{"formula": "In-Ga-O in the amorphous phase (In:Ga at. ratio 1:5)", "case": "O atom (neighbours Ga at 1.80 Å (which has 4 O), Ga at 1.80 Å (4 O); 2.68 Å from the defect) at an O vacancy holding one H (charge -1; as H on metal; the missing O was bonded to 3 Ga; nearest metals Ga at 1.6 Å, In at 1.8 Å, Ga at 2.1 Å, Ga at 3.1 Å and Ga at 3.4 Å)", "xc": "LAK on r2SCAN geometries", "remark": "such values missed their lab check; a learned potential made the glass; metals trap two of the electrons, and in HSE06 such forms are almost never as stable as charge +1", "NQCC C_Q for ¹⁷O [MHz]": 5.05, "EFG asymmetry parameter η": 0.88}
{"formula": "underdense amorphous InGaZnO4 of density 5.53 g/cm³", "case": "O atom (bonded to 2 Ga and 1 Zn; 3.70 Å from the defect) at an O vacancy holding one H (charge +1; as H on metal; the missing O was bonded to 1 Ga and 3 Zn; nearest metals Ga at 1.9 Å, Zn at 2.1 Å, Zn at 2.7 Å, Zn at 3.3 Å and Zn at 3.4 Å)", "xc": "LAK on r2SCAN geometries", "remark": "such values missed their lab check; a learned potential made the glass", "NQCC C_Q for ¹⁷O [MHz]": 5.31}
{"formula": "In-Zn-O in the amorphous phase (In:Zn at. ratio 1:1)", "case": "O atom (bonded to 3 In and 1 Zn at 2.03 to 2.41 Å), pristine, quenched model 1", "xc": "HSE06 on r2SCAN geometries", "remark": "such values missed their lab check; a learned potential made the glass", "NQCC C_Q for ¹⁷O [MHz]": 4.23}
{"formula": "Ga-Zn-O in the amorphous phase (Ga:Zn at. ratio 2:1)", "case": "O atom (bonded to 2 Ga and 1 Zn; 3.79 Å from the defect) at an O vacancy holding one H (charge -1; as H on metal; the missing O was bonded to 2 Ga and 1 Zn; nearest metals Ga at 1.4 Å, Zn at 1.5 Å, Ga at 2.1 Å, Zn at 3.1 Å and Ga at 3.3 Å)", "xc": "HSE06 on r2SCAN geometries", "remark": "such values missed their lab check; a learned potential made the glass; metals trap two of the electrons, and in HSE06 such forms are almost never as stable as charge +1", "NQCC C_Q for ¹⁷O [MHz]": 3.41}
{"formula": "In-Ga-O in the amorphous phase (In:Ga at. ratio 3:1)", "case": "O atom (bonded to 4 In; 2.54 Å from the defect) at an O vacancy holding two H (charge 0; as two H on metals; the missing O was bonded to 3 In; nearest metals In at 1.9 Å, In at 2.1 Å, In at 2.1 Å, In at 3.7 Å and In at 3.7 Å)", "xc": "LAK on r2SCAN geometries", "remark": "such values missed their lab check; a learned potential made the glass", "NQCC C_Q for ¹⁷O [MHz]": 2.73}
{"formula": "amorphous InGaZnO_x (In/Ga/Zn molar ratio 4/1/1)", "case": "O atom (bonded to 2 In, 1 Ga and 1 Zn; 2.94 Å from the defect) at interstitial H (charge +1; as a hydroxyl; nearest metals In at 2.7 Å, Ga at 2.7 Å, In at 2.7 Å, In at 2.8 Å and In at 2.9 Å)", "xc": "LAK on r2SCAN geometries", "remark": "such values missed their lab check; a learned potential made the glass", "NQCC C_Q for ¹⁷O [MHz]": 2.97}
{"formula": "amorphous InGaZnO_x (In/Ga/Zn molar ratio 2/2/1)", "case": "O atom (bonded to 2 In and 1 Ga at 1.81 to 2.12 Å), pristine, quenched model 1", "xc": "DFT-r2SCAN", "remark": "such values missed their lab check; a learned potential made the glass", "NQCC C_Q for ¹⁷O [MHz]": 6.56, "EFG asymmetry parameter η": 0.26}
{"formula": "amorphous InGaZnO_x (In/Ga/Zn molar ratio 1/1/2)", "case": "O atom (bonded to 2 Ga and 1 Zn at 1.82 to 2.03 Å), pristine, quenched model 5", "xc": "r2SCAN with semicore states", "remark": "such values missed their lab check; a learned potential made the glass", "NQCC C_Q for ¹⁷O [MHz]": 5.32}
{"formula": "amorphous InGaZnO_x (In/Ga/Zn molar ratio 1/1/4)", "case": "O atom (bonded to 1 In and 3 Zn; 3.86 Å from the defect) at interstitial H (charge -1; as a hydroxyl; nearest metals Ga at 2.5 Å, In at 2.5 Å, In at 2.6 Å, In at 2.7 Å and Zn at 2.8 Å)", "xc": "DFT-r2SCAN", "remark": "such values missed their lab check; a learned potential made the glass; it may ionize in a larger cell; metals trap two of the electrons, and in HSE06 such forms are almost never as stable as charge +1; includes a lasting rearrangement of the glass", "NQCC C_Q for ¹⁷O [MHz]": 2.40, "EFG asymmetry parameter η": 0.27}
{"formula": "In-Ga-O in the amorphous phase (In:Ga at. ratio 1:1)", "case": "O atom (bonded to 1 In and 2 Ga; 3.42 Å from the defect) at an O vacancy (charge 0; the missing O was bonded to 4 In; nearest metals In at 1.7 Å, In at 2.1 Å, In at 2.5 Å, In at 2.6 Å and Ga at 3.8 Å)", "xc": "DFT-r2SCAN", "remark": "such values missed their lab check; a learned potential made the glass; includes a lasting rearrangement of the glass", "NQCC C_Q for ¹⁷O [MHz]": 4.88, "EFG asymmetry parameter η": 0.47}
{"formula": "amorphous InGaZnO_x (In/Ga/Zn molar ratio 1/3/2)", "case": "O atom (bonded to 1 In and 2 Ga; 3.95 Å from the defect) at interstitial H (charge +1; as a hydroxyl; nearest metals Ga at 2.5 Å, Ga at 2.6 Å, In at 2.9 Å, In at 3.3 Å and Zn at 3.5 Å)", "xc": "HSE06 on r2SCAN geometries", "remark": "such values missed their lab check; a learned potential made the glass", "NQCC C_Q for ¹⁷O [MHz]": 5.36}
{"formula": "amorphous InGaZnO_x (In/Ga/Zn molar ratio 5/1/6)", "case": "O atom (bonded to 2 In and 1 Zn; 2.61 Å from the defect) at interstitial H (charge +1; as a hydroxyl; nearest metals In at 2.5 Å, In at 2.7 Å, In at 2.7 Å, Zn at 2.8 Å and Zn at 3.0 Å)", "xc": "LAK on r2SCAN geometries", "remark": "such values missed their lab check; a learned potential made the glass", "NQCC C_Q for ¹⁷O [MHz]": 3.99}
{"formula": "In-Ga-O in the amorphous phase (In:Ga at. ratio 1:2)", "case": "O atom (bonded to 1 In and 3 Ga at 1.93 to 2.33 Å), pristine, quenched model 2", "xc": "DFT-r2SCAN", "remark": "such values missed their lab check; a learned potential made the glass", "NQCC C_Q for ¹⁷O [MHz]": 2.55, "EFG asymmetry parameter η": 0.88}
{"formula": "amorphous InGaZnO_x (In/Ga/Zn molar ratio 10/1/1)", "case": "O atom (bonded to 3 In; 2.96 Å from the defect) at an O vacancy (charge +2; the missing O was bonded to 3 In; nearest metals In at 2.3 Å, In at 2.3 Å, In at 2.5 Å, In at 3.1 Å and In at 3.2 Å)", "xc": "LAK on r2SCAN geometries", "remark": "such values missed their lab check; a learned potential made the glass", "NQCC C_Q for ¹⁷O [MHz]": 4.07}
{"formula": "amorphous InGaZnO_x (In/Ga/Zn molar ratio 3/1/2)", "case": "O atom (bonded to 2 Ga and 2 Zn; 3.09 Å from the defect) at an O vacancy holding one H (charge +1; as H on metal; the missing O was bonded to 2 In and 1 Ga; nearest metals In at 2.0 Å, In at 2.4 Å, Ga at 2.4 Å, Ga at 3.2 Å and Zn at 3.5 Å)", "xc": "HSE06 on r2SCAN geometries", "remark": "such values missed their lab check; a learned potential made the glass", "NQCC C_Q for ¹⁷O [MHz]": -3.28}
{"formula": "amorphous In-Ga-Zn oxide (In:Ga:Zn = 1:3:6)", "case": "O atom (bonded to 1 Ga and 3 Zn; to 2 Ga and 2 Zn without the defect; 3.35 Å from the defect) at interstitial H (charge +1; as a hydroxyl; nearest metals Zn at 2.4 Å, Ga at 2.4 Å, Ga at 2.5 Å, Ga at 2.5 Å and Zn at 2.6 Å)", "xc": "LAK on r2SCAN geometries", "remark": "such values missed their lab check; a learned potential made the glass; includes a lasting rearrangement of the glass; the sign means little, as η is near 1", "NQCC C_Q for ¹⁷O [MHz]": 2.09}
{"formula": "amorphous InGaZnO_x (In/Ga/Zn molar ratio 1/4/1)", "case": "O atom (bonded to 2 In and 2 Ga; 2.92 Å from the defect) at interstitial H (charge -1; as a hydroxyl; nearest metals Ga at 2.6 Å, In at 2.7 Å, In at 2.8 Å, In at 2.9 Å and Zn at 2.9 Å)", "xc": "LAK on r2SCAN geometries", "remark": "such values missed their lab check; a learned potential made the glass; metals trap two of the electrons, and in HSE06 such forms are almost never as stable as charge +1; includes a lasting rearrangement of the glass", "NQCC C_Q for ¹⁷O [MHz]": -3.32}
{"formula": "amorphous InGaZnO_x (In/Ga/Zn molar ratio 1/2/1)", "case": "O atom (bonded to 1 In, 1 Ga and 1 Zn; to 1 In, 1 Ga and 2 Zn without the defect; 3.39 Å from the defect) at interstitial H (charge +1; as a hydroxyl; nearest metals Zn at 2.4 Å, In at 2.6 Å, In at 2.6 Å, Ga at 2.9 Å and Ga at 3.0 Å)", "xc": "LAK on r2SCAN geometries", "remark": "such values missed their lab check; a learned potential made the glass", "NQCC C_Q for ¹⁷O [MHz]": 4.93}
{"formula": "In-Zn-O in the amorphous phase (In:Zn at. ratio 2:1)", "case": "O atom (neighbours Zn at 1.92 Å (which has 4 O), Zn at 1.97 Å (4 O), Zn at 2.03 Å (4 O), In at 2.22 Å (6 O); 2.7 Å from the defect) at an O vacancy holding two H (charge 0; as two H on metals; the missing O was bonded to 2 In and 2 Zn; nearest metals In at 2.1 Å, Zn at 2.2 Å, Zn at 2.3 Å, In at 2.3 Å and Zn at 3.3 Å)", "xc": "LAK on r2SCAN geometries", "remark": "such values missed their lab check; a learned potential made the glass", "NQCC C_Q for ¹⁷O [MHz]": -2.68, "EFG asymmetry parameter η": 0.31}
{"formula": "amorphous InGaZnO_x (In/Ga/Zn molar ratio 2/1/1)", "case": "O atom (bonded to 2 In and 1 Ga; 2.73 Å from the defect) at interstitial H (charge +1; as a hydroxyl; nearest metals Ga at 2.4 Å, In at 2.5 Å, Zn at 2.6 Å, In at 2.6 Å and Zn at 3.0 Å)", "xc": "LAK on r2SCAN geometries", "remark": "such values missed their lab check; a learned potential made the glass", "NQCC C_Q for ¹⁷O [MHz]": 3.72}
{"formula": "amorphous InGaZnO_x (In/Ga/Zn molar ratio 5/1/3)", "case": "O atom (bonded to 2 In, 1 Ga and 1 Zn at 1.89 to 2.42 Å), pristine, quenched model 4", "xc": "r2SCAN with semicore states", "remark": "such values missed their lab check; a learned potential made the glass", "NQCC C_Q for ¹⁷O [MHz]": 3.81}
{"formula": "In-Zn-O in the amorphous phase (In:Zn at. ratio 5:1)", "case": "O atom (bonded to 3 In and 1 Zn at 2.07 to 2.26 Å), pristine, quenched model 1", "xc": "HSE06 on r2SCAN geometries", "remark": "such values missed their lab check; a learned potential made the glass", "NQCC C_Q for ¹⁷O [MHz]": 2.92}
{"formula": "amorphous-phase In2O3", "case": "O atom (bonded to 3 In at 2.05 to 2.09 Å) (the higher in coupling of 2 such), pristine, quenched model 2", "xc": "HSE06 on r2SCAN geometries", "remark": "such values missed their lab check; a learned potential made the glass", "NQCC C_Q for ¹⁷O [MHz]": 6.19}
{"formula": "In-Zn-O in the amorphous phase (In:Zn at. ratio 1:5)", "case": "O atom (bonded to 4 Zn at 1.91 to 2.05 Å), pristine, quenched model 2", "xc": "r2SCAN with semicore states", "remark": "such values missed their lab check; a learned potential made the glass; the sign means little, as η is near 1", "NQCC C_Q for ¹⁷O [MHz]": 2.01}
{"formula": "amorphous Ga2O3", "case": "O atom (bonded to 3 Ga at 1.84 to 1.91 Å) (the lower in coupling of 2 such), defect-free, quenched sample 1", "xc": "r2SCAN with semicore states", "remark": "such values missed their lab check; a learned potential made the glass", "NQCC C_Q for ¹⁷O [MHz]": 4.58}
{"formula": "In-Zn-O in the amorphous phase (In:Zn at. ratio 1:3)", "case": "O atom (bonded to 1 In and 3 Zn; 3.43 Å from the defect) at interstitial H (charge -1; as a hydroxyl; nearest metals Zn at 2.0 Å, Zn at 2.2 Å, Zn at 2.6 Å, In at 2.6 Å and Zn at 2.7 Å)", "xc": "HSE06 on r2SCAN geometries", "remark": "such values missed their lab check; a learned potential made the glass; it may ionize in a larger cell; metals trap two of the electrons, and in HSE06 such forms are almost never as stable as charge +1", "NQCC C_Q for ¹⁷O [MHz]": -2.42}
{"formula": "amorphous InGaZnO_x (In/Ga/Zn molar ratio 3/1/1)", "case": "O atom (bonded to 3 In; 2.93 Å from the defect) at an O vacancy holding one H (charge +1; as H on metal; the missing O was bonded to 1 In and 3 Zn; nearest metals Zn at 2.0 Å, Zn at 2.1 Å, Zn at 2.4 Å, In at 2.5 Å and In at 3.0 Å)", "xc": "HSE06 on r2SCAN geometries", "remark": "such values missed their lab check; a learned potential made the glass", "NQCC C_Q for ¹⁷O [MHz]": 5.05}